First-principles data

Within r2SCAN, a H interstitial (Hᵢ) in YScMg₇Sn (space group P4/mmm, #123) is found to have a volume that one added H atom takes up of 7.5 Å³ and a change of the cell's net moment with one H atom added of 3.34 μB.
Within G₀W₀@r²SCAN, Ge₁₁Se₂₀F₄ (space group P4̄, #81) is found to have a theoretical band gap by G0W0 of 2.93 eV.
ordered Na₁.₅Li₀.₅O (space group P1̄, #2) was studied in r2SCAN, where its net magnetic moment equals 0.00 μB per atom.
Cs4Bi2O5 (space group Cmcm) was studied in HSE06, where its theoretical least direct gap equals 3.53 eV.
Mg₁₅AlTe₈Se₈ (space group R3m, #160) was studied in HSEsol, where its net magnetic moment equals 0.00 μB per atom.
cubic germanium telluride (space group Fm3̄m, #225) was studied in r2SCAN, where its formation energy equals 0.00 eV per atom. Experimentally, GeTe (R3m) has a formation enthalpy of -7.8 kcal/mol (298 K).
Within r2SCAN, LiHoTe₂ (space group I4₁/amd, #141) is found to have a bulk modulus of 39 GPa.
Within r2SCAN, BaSrNdAlSe₅ (space group Fmmm, #69) is found to have a formation energy of -1.97 eV per atom.